Calculated properties

## monoclinic hafnium oxide (P21/c), tantalum-aluminum pair (TaHf–AlHf), charge -1, spin 1/2, about C1 symmetry, nucleus: Hf with 7 O at 2.04 to 2.27 Å, 3.45 Å from the atom with the most spin
HSE06 results
remark: hardly checked against measurements for such a metal; the isotropic part lacks core polarization
¹⁷⁷Hf HFC principal value Aii (lowest in magnitude): 6.85 MHz
intermediate-magnitude principal value of the ¹⁷⁷Hf hyperfine tensor: 7.10 MHz
principal component of A(¹⁷⁷Hf) with the largest absolute value: 7.74 MHz